BaF8Mo (P422, #89) by r2SCAN+rVV10 => net spin moment 0.00 μ_B/atom
AlZn (P63/mmc, #194) by r2SCAN => net spin moment 0.00 μ_B/atom
CsTeO3 (I4mm) by r2SCAN => net spin moment 0.00 μ_B/atom
AsCHfTa (P-6m2, #187) by PBEsol => net spin moment 0.00 μ_B/atom
CaO2Zr (P63/mmc, #194) by r2SCAN => net spin moment 0.00 μ_B/atom
V2O5 (C2/m) by r2SCAN+U+rVV10 => net spin moment 0.00 μ_B/atom
CdGe6Te7 (R3, #146) by r2SCAN+rVV10 => net spin moment 0.00 μ_B/atom
Li3AuZnAlAs3 (C2221) by HSE06 => net spin moment 0.00 μ_B/atom
CuRuSe4 (P21/c) by r2SCAN => net spin moment 0.00 μ_B/atom
C2Mg3N10Zr9 (P31m, #157) by r2SCAN => net spin moment 0.00 μ_B/atom
Bi3MnRh (Cmmm, #65) by r2SCAN+rVV10 => net spin moment 0.00 μ_B/atom
Ca3Ge4Sc (Pmm2, #25) by r2SCAN (remark: the magnetic order is undecided) => net spin moment 0.00 μ_B/atom
InO2Y (Cm, #8) by r2SCAN => net spin moment 0.00 μ_B/atom
Cd2O5Te (C2/c, #15) by r2SCAN => net spin moment 0.00 μ_B/atom
N2TiW (P-6m2, #187) by r2SCAN => net spin moment 0.00 μ_B/atom
As4Cs3P3 (R3, #146) by r2SCAN+rVV10 => net spin moment 0.00 μ_B/atom
Cs4SnO4 (P21/c) by r2SCAN => net spin moment 0.00 μ_B/atom
GeSi9C10 (P3m1) by HSE06 => net spin moment 0.00 μ_B/atom
GaO4Sb (P-421m, #113) by r2SCAN => net spin moment 0.00 μ_B/atom
CuO (P21/c) by r2SCAN+U => net spin moment 0.00 μ_B/atom
AgInP2Sr (P3m1, #156) by r2SCAN => net spin moment 0.00 μ_B/atom
GeLi2Na4S2Sb (Pm, #6) by vdW-DF3-opt2 => net spin moment 0.00 μ_B/atom
Be6O8Si (Cmc21, #36) by r2SCAN => net spin moment 0.00 μ_B/atom
HfMoNb4Ti2 (R-3m, #166) by PBEsol => net spin moment 0.00 μ_B/atom
Fe4RuSi5 (Pmma, #51) by PBEsol => net spin moment 0.00 μ_B/atom
Cu2NiO4Zn (P4122, #91) by HSEsol => net spin moment 0.00 μ_B/atom
Ni6Pd (R-3) by r2SCAN => net spin moment 0.70 μ_B/atom
In27Rb8Sb19 (P-4, #81) by r2SCAN+rVV10 => net spin moment 0.00 μ_B/atom
HfTeS (C2/m) by r2SCAN+rVV10 => net spin moment 0.00 μ_B/atom
C3N2NbTi4 (R-3m, #166) by r2SCAN => net spin moment 0.00 μ_B/atom
As3CsPt2 (R-3m, #166) by r2SCAN => net spin moment 0.00 μ_B/atom
CrNi2O8W (Pmma, #51) by r2SCAN => net spin moment 0.00 μ_B/atom